DFT results

PtSe6Ti2 (C2/m), at 6 GPa | rVV10 | density of states within about 0.2 eV of the Fermi level: 0.269 states/eV per atom
Ge4La2Mn3Zn (P-4m2) | WC | density of states within about 0.2 eV of the Fermi level: 0.632 states/eV per atom | spin polarisation near the Fermi level: -39.87 % | largest spin moment on one atom: 3.429 μB
CuHfInPd (F-43m) | DFT (r2SCAN) | density of states within about 0.2 eV of the Fermi level: 0.355 states/eV per atom | mean Fermi velocity: 5.529 10⁵ m/s | shear modulus (Hill average): 43.96 GPa | Young's modulus (Hill average): 120.3 GPa | elastic constant C11: 175.9 GPa | elastic constant C12: 139.7 GPa
Fe5Pt4Pd (Pmmm), at 4 GPa | DFT (r2SCAN) | density of states within about 0.2 eV of the Fermi level: 0.565 states/eV per atom | spin polarisation near the Fermi level: -53.74 % | largest spin moment on one atom: 3.327 μB
Ag3Pt4Sn (I4/mmm), +2.4% biaxial strain in the (110) plane | DFT (r2SCAN) (remark: doubtful: the k-mesh, or the interpolation on it, may be too coarse) | density of states within about 0.2 eV of the Fermi level: 0.354 states/eV per atom
MnNi6Rh (Fmmm) | GAM | density of states within about 0.2 eV of the Fermi level: 1.148 states/eV per atom | spin polarisation near the Fermi level: -68.09 % | largest spin moment on one atom: 3.618 μB
Ta2SiSeTe (P3m1), +1% uniaxial strain along [1-100] | DFT (LDA) | density of states within about 0.2 eV of the Fermi level: 0.276 states/eV per atom
NiSn3Sr (I4mm) | hybrid DFT (HSE06) | density of states within about 0.2 eV of the Fermi level: 0.267 states/eV per atom